Crystal; Symmetry; Functional; Remark; K/G; vl [km/s]; Transverse speed of sound [km/s]; Average speed of sound [km/s]; TD [K]; Theoretical minimum κL [W/mK]
monoclinic Ba2 Ni3 O8; C2/m, monoclinic; r2SCAN+U; -; 3.00; 5.55; 2.67; 3.00; 379; 1.1
La4IrSn2; C2/m; r2SCAN; metallic, and in good metals electrons carry most of the heat; 2.30; 3.41; 1.79; 2.00; 189; 0.39
orthorhombic Cr2 Ni3 Pt3; Pmmm, orthorhombic; r2SCAN; metallic, and in good metals electrons carry most of the heat; 2.06; 4.90; 2.66; 2.96; 374; 1.0
KLaO2; R-3m; r2SCAN; -; 1.85; 5.11; 2.87; 3.19; 358; 0.86
triclinic Sr(OH)Cl·4H2O; P-1, triclinic; r2SCAN+rVV10; -; 2.66; 4.84; 2.42; 2.71; 380; 1.2
tetragonal Co1 Mn2 Zn1; P4mm, tetragonal; r2SCAN; metallic, and in good metals electrons carry most of the heat; 1.59; 5.19; 3.04; 3.37; 426; 1.1
tetragonal Ba1 Ca1 Mg2 Rh1; P4/mmm, tetragonal; r2SCAN; metallic, and in good metals electrons carry most of the heat; 1.93; 4.09; 2.26; 2.52; 243; 0.50
cubic ordered InAs0.75P0.25; P-43m, cubic; r2SCAN+rVV10; -; 2.10; 4.35; 2.35; 2.62; 259; 0.55
RhPtGe2; P21/m; r2SCAN; metallic, and in good metals electrons carry most of the heat; 2.09; 4.90; 2.65; 2.95; 351; 0.90
tetragonal Fe1 Ir1 Pt6; I4/mmm, tetragonal; r2SCAN; metallic, and in good metals electrons carry most of the heat; 2.53; 4.55; 2.31; 2.59; 314; 0.85
hexagonal Rh1 Sc3 Te2 Zr3; P-62m, hexagonal; r2SCAN; metallic, and in good metals electrons carry most of the heat; 1.88; 5.05; 2.82; 3.14; 333; 0.76
tetragonal Hf1 Ni8; I4/mmm, tetragonal; r2SCAN; metallic, and in good metals electrons carry most of the heat; 2.24; 5.61; 2.97; 3.31; 438; 1.3
tetragonal Ba1 Mg2 Pt2; I4/mmm, tetragonal; r2SCAN; metallic, and in good metals electrons carry most of the heat; 2.38; 3.60; 1.87; 2.09; 220; 0.51
tetragonal Ba1 Pr2 S5 Zn1; I4/mcm, tetragonal; r2SCAN; -; 1.81; 4.80; 2.71; 3.01; 311; 0.68
tetragonal In2 S1 Sn1; I-42d, tetragonal; r2SCAN+rVV10; -; 2.63; 3.66; 1.84; 2.06; 196; 0.42
orthorhombic ordered BaTe0.8Se0.2; Immm, orthorhombic; r2SCAN+rVV10; -; 1.73; 3.42; 1.96; 2.17; 187; 0.34
Y5Si2B8; P4/mbm; r2SCAN; metallic, and in good metals electrons carry most of the heat; 1.22; 7.67; 4.80; 5.29; 651; 1.6
tetragonal Hf2 Pt9 Sn1; P4/mmm, tetragonal; r2SCAN; metallic, and in good metals electrons carry most of the heat; 2.56; 4.34; 2.20; 2.47; 290; 0.76
tetragonal Al1 Hf5 In2; I4/mmm, tetragonal; r2SCAN; metallic, and in good metals electrons carry most of the heat; 2.10; 3.93; 2.12; 2.37; 256; 0.60
monoclinic Ba3 In4 Mg2; C2/m, monoclinic; r2SCAN; metallic, and in good metals electrons carry most of the heat; 1.84; 3.23; 1.81; 2.02; 184; 0.36
hexagonal Mg3 Pd1 Y3 Zn2; P-62m, hexagonal; r2SCAN; metallic, and in good metals electrons carry most of the heat; 2.36; 4.57; 2.38; 2.66; 281; 0.65
monoclinic Pd4 Sc2 Zn3; C2/m, monoclinic; r2SCAN; metallic, and in good metals electrons carry most of the heat; 3.26; 4.68; 2.18; 2.46; 294; 0.81
hexagonal Cu1 Er3 S7 Si1; P63, hexagonal; r2SCAN; -; 1.99; 4.63; 2.54; 2.83; 312; 0.74
trigonal Co1 F6 Ni1 Sr1; P-31c, trigonal; r2SCAN+U; -; 2.83; 5.21; 2.55; 2.87; 353; 0.98
Hf2Ni12Si7; P-3; r2SCAN; metallic, and in good metals electrons carry most of the heat; 2.68; 6.01; 3.00; 3.36; 436; 1.3
rhombohedral O6 Rh1 Sr3; R-3, rhombohedral; r2SCAN; -; 2.94; 5.41; 2.62; 2.94; 349; 0.94
triclinic Gd1 Nb2 O6; P-1, triclinic; r2SCAN; -; 2.23; 5.82; 3.08; 3.44; 427; 1.2
orthorhombic Ba6 In1 Mg5; Immm, orthorhombic; r2SCAN; metallic, and in good metals electrons carry most of the heat; 1.53; 3.06; 1.81; 2.01; 173; 0.31
monoclinic Cu2 Ga5 Ti4; P2/m, monoclinic; r2SCAN; metallic, and in good metals electrons carry most of the heat; 1.78; 5.63; 3.19; 3.55; 428; 1.1
CsSnS3; P-1; r2SCAN+rVV10; -; 2.12; 2.84; 1.53; 1.71; 163; 0.34
monoclinic C12H12CdN10O2; P21/c, monoclinic; r2SCAN+rVV10; -; 2.48; 4.50; 2.30; 2.58; 362; 1.1
hexagonal Al1 N3 Ti2 V2; P63/mmc, hexagonal; r2SCAN; metallic, and in good metals electrons carry most of the heat; 1.38; 8.98; 5.45; 6.03; 813; 2.3